Calculated properties

Task: estimate the DFT (PBEsol) result for a neutral C vacancy ($\mathrm{V_{C}}$) (site 1 of 2) in graphite (carbon) in P6$_{3}$/mmc (biaxially strained by +3% in the (0001) plane, cell of 48 atoms) (remark: doubtful: the moment doesn't fit the electron count, so bands are partly filled on this k-mesh).
Answer: computed energy gap between occupied and unoccupied states 0.000 eV

Q: What does PBE+D3(BJ) give for a neutral W vacancy (next to 6 S) in W2S3Se in P3m1 (under +1% of biaxial strain in the (0001) plane, 24-atom cell) (remark: doubtful: the moment doesn't fit the electron count, so bands are partly filled on this k-mesh)?
A: The computed energy gap between occupied and unoccupied states is 0.000 eV.

Q: What does DFT-LDA give for TiSn3S4Se4 in Cm?
A: The computed energy gap between occupied and unoccupied states is 0.030 eV.

Q: What does HSE06@PBE give for a N dopant on an O site ($\mathrm{N_{O}}$) (3-fold site) in ordered In$_{0.5}$Ga$_{0.5}$AlO$_{3}$ in R3 (with 16.7% nitrogen)?
A: The computed energy gap between occupied and unoccupied states is 1.989 eV, the net spin magnetic moment per cell is 1 μ_B and the largest atomic spin magnetic moment is 0.272 μ_B.

Q: What does r2SCAN meta-GGA give for Bi1 Sb3 Se3 Te3 in Cm?
A: The computed energy gap between occupied and unoccupied states is 0.053 eV.

Q: What does DFT (PBE) give for a N dopant on an O site ($\mathrm{N_{O}}$) (4-fold site) in tetragonal strontium nickel molybdate (with 16.7% nitrogen)?
A: The computed energy gap between occupied and unoccupied states is 0.000 eV.

Q: What does HSEsol give for Pb substituting for In in GaInO3 in R3c (25% Pb)?
A: The computed energy gap between occupied and unoccupied states is 0.000 eV and the largest atomic spin magnetic moment is 0.197 μ_B.

Q: What does PBE+D3(BJ) give for neutral antisite Se on the W sublattice ($\mathrm{Se_{W}}$) (next to 6 Se) in ordered W$_{0.5}$Mo$_{0.5}$S$_{0.25}$Se$_{1.75}$ in P3m1 (36-atom simulation cell)?
A: The computed energy gap between occupied and unoccupied states is 0.000 eV.

Task: estimate the PBE+D3(BJ) result for an As dopant on a Se site ($\mathrm{As_{Se}}$) in beta-indium monoselenide (1-in-16 replacement) (remark: doubtful: the moment doesn't fit the electron count, so bands are partly filled on this k-mesh).
Answer: computed energy gap between occupied and unoccupied states 0.000 eV

Q: What does DFT (PBEsol) give for a neutral vacancy on the Si sublattice ($\mathrm{V_{Si}}$) (site 3 of 4) in Ge7 Si4 Sn1 in P3m1 (48-atom simulation cell)?
A: The computed energy gap between occupied and unoccupied states is 0.000 eV.

Task: estimate the PBE+D3(BJ) result for a vanadium dopant on a Mo site (next to 6 S) in ordered MoSSe$_{0.25}$Te$_{0.75}$ in P3m1 (with 25% vanadium) (remark: doubtful: the moment doesn't fit the electron count, so bands are partly filled on this k-mesh).
Answer: computed energy gap between occupied and unoccupied states 0.000 eV

Q: What does DFT (PBEsol) give for Pb3 Sn1 Te4 in Pm-3m?
A: The computed energy gap between occupied and unoccupied states is 0.000 eV.

Q: What does rSCAN give for the neutral B self-interstitial ($\mathrm{B_{i}}$) in B2 Ba1 S4 in Cc (28-atom simulation cell)?
A: The computed energy gap between occupied and unoccupied states is 1.088 eV.

Q: What does HSE06@PBE give for an Al dopant on a C site ($\mathrm{Al_{C}}$) (site 1 of 2) in C3 O8 Sn1 in C2 (1-in-6 replacement)?
A: The computed energy gap between occupied and unoccupied states is 1.309 eV, the net spin magnetic moment per cell is 1 μ_B and the largest atomic spin magnetic moment is 0.241 μ_B.

Task: estimate the DFT-LDA result for a neutral Cu interstitial in SiGe in P-3m1 (36-atom cell).
Answer: computed energy gap between occupied and unoccupied states 0.000 eV

Task: estimate the HSE06@PBE result for a C dopant on a N site ($\mathrm{C_{N}}$) (next to 3 Ge) in ordered Ge$_{1.5}$Si$_{1.5}$N$_{4}$ in R3 (1-in-16 replacement).
Answer: computed energy gap between occupied and unoccupied states 2.349 eV, net spin magnetic moment per cell 1 μ_B and largest atomic spin magnetic moment 0.241 μ_B